First-principles data

compound; space group; case; functional; cell volume per atom [Å³ per atom]
InAuNi₂; P4/mmm; -; PBEsol; 14.1
SnGe4Si; Imm2; at 1.5 GPa; PBEsol; 23.6
In₂SeS; P3m1; -; MACE-MPA-0+D3(BJ) (machine-learned potential); 28.7
Ga₂PN; P4/mmm; -2.4% (001) biaxial strain; PET-OMAD-S (machine-learned potential); 12.8
FePt2Hg; P4/mmm; -; HSE06; 16.0
Al3BP3As; Pmm2; -1.5% biaxial strain in the (001) plane; optB86b-vdW; 18.4
In₃Ga₂AsBi₄; Imm2; -; r2SCAN; 33.8
AgPtMg₂; P4/mmm; -; HSE06; 17.0